Calculated properties

transfer of one hydrogen atom from Si₃H₈* to the surface, leaving SiH₃SiHSiH₃*, on NiSi(111) (Ni/Si-terminated, 2.6 preadsorbed PF₃/nm²), lateral cell area: 1.16 nm²
functional: RPBE//rev-vdW-DF2
remark: an adsorbed state may be short-lived; the reactant is unbound in this method, so this means little
forward barrier E_a,fwd, referenced to the adsorbed reactant: 0.58 eV

interstitial O near the interface of monoclinic HfO2(001) on amorphous SiO2, 2.3 Å into the monoclinic HfO2 from interface 2, bonded to 3 Hf at charge 0, bonded to 3 Hf at charge -2
functional: TASK
remark: one site in one model; a metastable level in HSE06; the defect moves or rebonds away from this site; the same calculation in HSE06 missed its lab check
Fermi level above the monoclinic HfO₂ VBM at which charge states 0 and -1 have equal formation energy: 1.48 eV

bixbyite yttrium oxide, Y-site Bi, Y site with 6 O ligands, mean bond length 2.28 Å, net spin moment 0 μB when the charge is 0 and 1 μB when it is -1
functional: DD-r2SCAN
remark: one charge is never the lowest (negative U); such values missed their lab check
vertical photoluminescence energy for electron capture at charge 0: 0.19 eV
E_opt (vertical), electron photoionization to the conduction band from charge -1: 2.82 eV

orthorhombic titanium disilicide in Cmcm, no. 63, Si-site Fe, most stable of the symmetry-inequivalent sites, chemical-potential limits from the pure elements or the onset of spontaneous vacancies, other compounds neglected
functional: PBEsol on r2SCAN geometries
remark: not checked against measurements
Fe impurity formation energy in the Ti-rich limit, referenced to bulk Fe: -0.19 eV
Fe impurity formation energy in the Si-rich limit, referenced to bulk Fe: 0.81 eV

pristine cobalt (0001) substrate, Al atom (in AlCl2; bonded to 2 Cl, and to 3 Co of the surface) of the adsorbed product of the step AlCl3 → AlCl2* + Cl*, areal coverage of 1.19 per square nanometer
functional: r2SCAN ΔSCF on r2SCAN+rVV10 geometries
remark: its lab check passed, but had no case like this; its calibration, in a metal, may not carry over; the product may have lower forms
Al 2p3/2 binding energy (referenced to the Fermi level, calibrated to one measured line): 73.52 eV

amorphous oxide with a metal composition of In:Ga:Zn = 5:1:3, O atom (bonded to 1 Ga and 3 Zn; 3.07 Å from the defect) at an O vacancy holding one H (charge -1; as H on metal; the missing O was bonded to 1 In, 1 Ga and 1 Zn; nearest metals Zn at 1.5 Å, In at 2.1 Å, Ga at 2.5 Å, Zn at 3.3 Å and Zn at 3.4 Å)
functional: LAK on r2SCAN geometries
remark: such values missed their lab check; a learned potential made the glass; it may ionize in a larger cell; metals trap two of the electrons, and in HSE06 such forms are almost never as stable as charge +1
¹⁷O NMR quadrupolar coupling parameter C_Q: 2.64 MHz

hydroxylated α-cristobalite SiO₂(101) (4.9 OH/nm², single silanols), etch step (*NH)SiF(CH3)2 + HF(g) + H2O(g) → *NH2 + H2O(g) + SiF2(CH3)2(g) (HF breaking the last Si-N back bond, with H2O as the proton's relay), 1.63 nm² slab model
functional: transition-state theory on RPBE//r2SCAN+rVV10
remark: r2SCAN+rVV10 missed its lab check on barriers; a higher saddle may lie on the way
log10 of the rate constant in s⁻¹ for passage from the adsorbed state through the TS at 25 °C: -5.2
log10 of the rate constant in s⁻¹ for passage from the adsorbed state through the TS at 250 °C: 2.3
log10 of the rate constant in s⁻¹ for passage from the adsorbed state through the TS at 600 °C: 6.2

amorphous Ga-Zn oxide (Ga:Zn = 1:2), Ga atom (with a share of the trapped electrons; neighbours O at 1.88, 1.94, 1.96 and 2.11 Å; nearest metal Ga at 2.56 Å; 1.87 Å from the defect) at an O vacancy holding one H (charge -1; as H on metal; the missing O was bonded to 3 Ga; nearest metals Ga at 1.5 Å, Ga at 1.9 Å, Ga at 2.0 Å, Zn at 2.5 Å and Zn at 3.4 Å)
functional: r2SCAN
remark: a learned potential made the glass; it may ionize in a larger cell; metals trap two of the electrons, and in HSE06 such forms are almost never as stable as charge +1
change in s-orbital occupation in the atomic sphere relative to the same atom in the defect-free structure: 0.07

germanium in Fd3̄m, no. 227, ordered alloy with boron at a site fraction x = 1/16 on the germanium sublattice, charge-neutral Ge₁₅B cell with F4̄3m symmetry, sheared on the (111) plane in the [112̄] direction, remaining stresses relaxed to zero
functional: r2SCAN
elastic strain energy per atom at a shear strain of 1.4%: 0.6 meV/atom
elastic strain energy per atom at a shear strain of 3.5%: 3.5 meV/atom
elastic strain energy per atom at a shear strain of 7%: 13.5 meV/atom
elastic strain energy per atom at a shear strain of 10.5%: 29.5 meV/atom
elastic strain energy per atom at a shear strain of 14%: 51.2 meV/atom
elastic strain energy per atom at a shear strain of 17.5%: 77.7 meV/atom

3C-gallium phosphide, vacancy–N complex (v(P)–N(P)), charge +1, atom: Ga with 1 N at 1.96 Å and 2 P at 2.34 Å, 2.0 Å from the defect
functional: HSE06 ΔSCF on r2SCAN geometries
remark: such values missed their lab check, which had only other elements; one k-point can split like atoms by about 0.3 eV
ΔE_B(Ga 2p) relative to the perfect crystal: 1.18 eV

amorphous oxide with a metal composition of In:Ga:Zn = 2:3:1, O atom (bonded to 2 In and 1 Ga; 2.43 Å from the defect) at interstitial H (charge -1; as H on metal; nearest metals In at 1.8 Å, Ga at 1.9 Å, In at 2.5 Å, Zn at 2.6 Å and In at 3.2 Å)
functional: r2SCAN
remark: such values missed their lab check; a learned potential made the glass; usually not the lowest form at this charge
¹⁷O NMR quadrupolar coupling parameter C_Q: 4.87 MHz
asymmetry parameter η of the electric field gradient tensor: 0.11

gas-phase oxygen transfer Cu(hfac) + N2O → CuO(hfac) + N2, hfac: hexafluoroacetylacetonate
functional: ωB97X-D3(BJ)
Δ_rS(298 K, 1 bar): 7.7 J/(mol K)
zero-point vibrational energy contribution to the heat of reaction: -9.1 kJ/mol

hydroxylated (0001) surface of α-Al₂O₃ with a bridging OH density of 15.3 nm⁻², C atom (in a molecule with no bond to the surface; bonded to 2 C and 2 Co) of intact adsorbed dicobalt hexacarbonyl tert-butylacetylene, areal coverage of 0.73 per square nanometer
functional: r2SCAN ΔSCF on r2SCAN+rVV10 geometries
remark: not checked against measurements
core-level C 1s binding-energy shift (relative to C bonded to 2 C and 2 Co in gaseous CCTBA): -0.91 eV
initial-state part of the C 1s shift (relative to C bonded to 2 C and 2 Co in gaseous CCTBA): -0.24 eV
final-state (screening) part of the C 1s shift (relative to C bonded to 2 C and 2 Co in gaseous CCTBA): -0.67 eV

gaseous BH3(OMe2), name: (dimethyl ether)trihydridoboron
functional: binary-encounter-Bethe (BEB) theory on Hartree-Fock orbitals with an ωB97M-V threshold
remark: this method missed its lab check
total electron ionization (EI) cross-section maximum: 10.1 Å²

β-Si₃N₄(101̄0) with NH₂ and NH coverages of 4.5 and 4.5 nm⁻², etch step (*N)3Si(NH2) + HCl(g) → (*N)3SiCl + NH3(g) (HCl replacing NH2), 1.32 nm² slab model
functional: transition-state theory on rev-vdW-DF2//r2SCAN+rVV10
remark: r2SCAN+rVV10 missed its lab check on barriers; a higher saddle may lie on the way; a lower path may exist; a proton is already shared or passed in the adsorbed state; the saddle covers only a later part of the step
log10 of the rate constant in s⁻¹ for passage from the adsorbed state through the TS at 25 °C: -9.8
log10 of the rate constant in s⁻¹ for passage from the adsorbed state through the TS at 250 °C: -0.2
log10 of the rate constant in s⁻¹ for passage from the adsorbed state through the TS at 600 °C: 4.9

beta-gallium oxide in C2/m, no. 12, Mg–Al complex (Mg(Ga)–Al(Ga)), net charge 0, electron spin 1/2, host Ga sites with 6 bonds to O averaging 2.00 Å and 6 averaging 2.00 Å, symmetry close to C1
functional: DD-PBE0 on HSE06 geometries
total spin population on the Al atoms: -0.01 electrons
total spin population on the Ga atoms: -0.01 electrons
total spin population on the Mg atoms: 0.00 electrons
total spin population on the O atoms: 1.02 electrons

bare InP(110), band of the antisymmetric deformation of CH3 bonded to Si (mixed with the antisymmetric deformation of CH3 bonded to N; 7 modes per cell) at the reacting site after the step SiMe3(NMe2) → SiMe3* + NMe2*, 1.5 nm² cell
functional: r2SCAN+rVV10
remark: the product may have lower forms
harmonic wavenumber of the lowest mode in the band: 1419 cm^-1
harmonic vibrational frequency of the band's highest mode: 1453 cm^-1

orthorhombic hafnium oxide in Pca2₁, no. 29, H–F complex (Hᵢ–F(O)), charge -1, spin 1/2, on the O site with 3 Hf at a mean 2.10 Å, about C1 symmetry, nucleus: Hf with 7 O at 2.03 to 2.26 Å, 5.88 Å from the atom with the most spin
functional: DD-PBE0 on HSE06 geometries
remark: this charge is never the stable one; the electron may be partly the host's own
N↑ − N↓ in the atom's Voronoi cell: 0.009 electrons

GaN:Ca,Si (8.33 and 8.33 cat%, respectively), layered hexagonal structure with the layers fixed flat, lattice-matched in plane to wurtzite (0001), biaxially strained by +2%, one SQS supercell (Ga₄₀Ca₄Si₄N₄₈)
functional: r2SCAN+rVV10
average Bader charge per Ga atom: 1.69 e
average Bader charge per Ca atom: 1.40 e
average Bader charge per Si atom: 3.12 e
average Bader charge per N atom: -1.78 e

wurtzite GaN in P63mc, In on Ga's site next to interstitial F, in its lowest form at each charge
functional: r2SCAN
remark: not checked against measurements
lowest principal value of the force dipole tensor at defect charge q = -1, Fermi level at the top of the valence band (positive when it dilates the crystal): 17.3 eV
intermediate principal value of the elastic dipole tensor (positive = expansive) for charge state -1, Fermi level at the VBM: 18.6 eV
highest elastic dipole principal value for the defect with charge -1, Fermi level at the top of the valence band (expansion positive): 19.7 eV

amorphous HfO2 on amorphous InGaZnO4, O atom (bonded to 1 Ga at 1.83 Å and 2 Zn at 1.91 to 1.97 Å; 4.8 Å from the defect's centre; 1.4 Å into the amorphous InGaZnO4 from the interface) at an O vacancy (charge 0; 2.4 Å into the amorphous InGaZnO4 from the interface) in a stack
functional: PBEsol ΔSCF on HSE06 geometries
remark: atoms' shifts narrowly missed their lab check; one small model of the interface; includes a wider rearrangement of the stack; atoms move off their sites; not converged with the cell's size
ΔBE(O 1s) vs. the interior mean of defect-free amorphous InGaZnO₄: -0.67 eV
initial-state contribution to the O 1s core-level shift relative to the mean line position inside defect-free amorphous InGaZnO₄: -0.70 eV

FE Hf₀.₅Zr₀.₅O₂(111) (Pca2_1) between (111)-oriented platinum plates with no voltage across them, thickness = 10 cation planes, ordered alloy configuration, misfit strain applied to the fcc Pt electrodes, abrupt interfaces and a single domain assumed, polarization w.r.t. nonpolar cubic fluorite
functional: r2SCAN+rVV10
remark: the same calculation in HSE06 missed its lab check; an electrode reconstructed
electron barrier height for polarization directed away from the interface: 2.43 eV
Φ_n (P pointing toward the interface): 2.40 eV
Φ_p (P pointing away from the interface): 2.16 eV
hole Schottky barrier height with polarization pointing toward the interface: 2.19 eV

B solute at a symmetric Σ11 (113)/[11̄0] tilt boundary in BCC W, interstitial occupancy, solute areal density of 3.0×10¹⁴ cm⁻²
functional: PBEsol + Landauer transport
remark: the same calculation in r2SCAN missed its lab check on pure metals' clean boundaries; the functionals differ widely on the added resistance; may not be converged
solute contribution to the specific grain boundary resistance: 0.050 fΩ m²
Sharvin-corrected specific resistance: 1.30 fΩ m²
mean electron reflectance: 54.9 %
area-normalised Landauer conductance, G/A: 0.4238 ×10¹⁵ S/m²

solid Ru(GeCl3)2(CO)4, molecular crystal, space group P21/c, 2 formula units per primitive cell
functional: PBE0-D4//rev-vdW-DF2
remark: the same calculation in rev-vdW-DF2 missed its lab check on differences between like compounds
ΔE_sub (static, no vibrations): 120.9 kJ/mol
Δ_subH at 298 K: 115.1 kJ/mol
D4 contribution to ΔE_sub (static): 124.4 kJ/mol

zincblende gallium arsenide, Ga–Ga complex (Ga(As)–Ga(As)), charge -1, spin 1/2, about C1 symmetry, nucleus: Ga with 3 As at 2.45 Å and 1 Ga at 2.55 Å, 2.55 Å from the atom with the most spin
functional: HSE06
remark: sensitive to the k-mesh; the isotropic part lacks core polarization
gallium-69 contact hyperfine constant: 269 MHz
anisotropic part (A∥ − a_iso)/2 of the ⁶⁹Ga hyperfine interaction: 61.5 MHz

SiGe (F-43m) with Mn replacing 3.12% of the Si atoms (7.3×10²⁰ cm⁻³), ordered alloy, neutral dopants in a periodic supercell, undoped r2SCAN lattice parameters
functional: r2SCAN
remark: not checked against measurements
average relative change in lattice parameter for an unconstrained cell: 0.097 %
relative change in lattice parameter per unit dopant concentration: 1.33 Å³
computed lattice-strain component of ΔE_g upon doping: 0.005 eV

single Mn atom adsorbed on clean MgO(100)
functional: rev-vdW-DF2
remark: the same calculation in r2SCAN+rVV10 missed its lab check on barriers
surface migration energy by the hopping mechanism, easiest direction: 0.510 eV

w-aluminum nitride, Mg–Hf complex (Mg(Al)–Hf(Al)), charge +1, spin 1/2, about Cs symmetry, nucleus: Hf with 5 N at 2.01 to 2.92 Å, part of the defect, 5.03 Å from the atom with the most spin
functional: r2SCAN on HSE06 geometries
N↑ − N↓ in the atom's Voronoi cell: 0.002 electrons

antipolar Pbca ZrO₂ (100) slab in vacuum (6 cation layers), Miller indices referred to a 10.1 × 5.3 × 5.1 Å cell, 2 H₂O adsorbed per 27 Å² surface cell on each side
functional: LDA on r2SCAN+rVV10 geometries
remark: the same calculation in r2SCAN+rVV10 missed its lab check; the bare film is only metastable
ΔE per adsorbed H₂O with respect to the clean film (negative when adsorption is favored): -1.983 eV

O vacancy holding one H in amorphous In-Al oxide (In:Al = 2:1)
functional: HSE06
remark: a learned potential made the glass; not checked against measurements; the RPA puts such levels lower in energy; some of its traps are shallow in r2SCAN, and may ionise in a larger cell; at some sites another trap is over 1 eV lower
site-to-site variation (standard deviation) of the +1/-1 defect level: 0.37 eV
site-to-site variation (standard deviation) of the +1/-1 level, after any energetically favorable hop at each charge: 0.36 eV

monoclinic IGZO in P2/m, no. 10, vacancy–Hf complex (v(Ga)–Hf(In)), with an ordered cation distribution, In sublattice site surrounded by 6 O at 2.19 Å on average, net spin moment 1 μB when the charge is -1 and 0 μB when it is -2
functional: HSE06
remark: such energies were too low in their lab check
vertical photoluminescence energy for electron capture at charge -1: 0.31 eV
E_opt (vertical), electron photoionization to the conduction band from charge -2: 2.49 eV
vertical emission energy for radiative hole capture at charge state -2: 0.53 eV
optical ionization energy (vertical) for hole detrapping from charge -1: 2.71 eV

a free-standing (100) film of 8 cation layers cut from tetragonal (P42/nmc) Hf0.5Zr0.5O2, indexed on a 3.6 × 3.6 × 5.2 Å cell, Hf and Zr in alternate planes, with 1 HF taken up on each face per 37 Å² cell
functional: LDA on r2SCAN+rVV10 geometries
remark: not checked against measurements; it may have no barrier to the lower form; only metastable
surface energy per unit area (mean of both faces, relative to the crystal and free HF at 0 K): 0.51 J m-2
energy with respect to the bulk monoclinic (P21/c) phase and isolated HF at 0 K: 231.8 meV per cation